First-principles data

## TaWSe4 (space group Pmma, no. 51), neutral tungsten-on-selenium antisite defect (W_Se) (next to 2 Ta and 1 W), 24-atom cell, μi = μi(pure element)
rVV10 results
formation energy: 4.23 eV

## rubidium tellurate (space group I4/mmm, no. 139), neutral hydrogen interstitial (H_i), 35-atom cell, μi = μi(pure element)
GGA-PBEsol results
formation energy: -0.32 eV

## Mo2SiGe3 (space group Cm, no. 8), neutral vacant germanium site (Va_Ge) (next to 5 Ge and 5 Mo), 36-atom cell, μi = μi(pure element)
r²SCAN results
formation energy: 1.81 eV

## Ba5Sn2Bi (space group I4/mcm), neutral Bi vacancy, 32-atom cell, from the pure elements
GGA-PBEsol results
formation energy: 3.14 eV

## HfRhPtZn (space group I-4m2), neutral Zn vacancy, 32-atom cell, from the pure elements
r2SCAN+SOC results
remark: doubtful: it includes the strain energy of another functional's geometry
formation energy: 1.84 eV

## In5AlN3P3 (space group P3m1, no. 156), neutral indium-on-phosphorus antisite defect (In_P) (site 3 of 3), 36-atom cell, μi = μi(pure element)
LDA results
remark: doubtful: it includes the strain energy of another functional's geometry
formation energy: 3.35 eV

## FrNa2SbS4 (space group I-42m), neutral Na vacancy, 32-atom cell, from the pure elements
r2SCAN+D3(BJ) results
formation energy: 3.98 eV

## La3Cu4P4 (space group Immm, no. 71), neutral vacant lanthanum site (Va_La) (14-fold site), 33-atom cell, μi = μi(pure element)
MACE-MPA-0 (machine-learned potential) results
remark: doubtful: it relaxed to a cell whose proportions differ from the given one's by over 8%
formation energy: 3.55 eV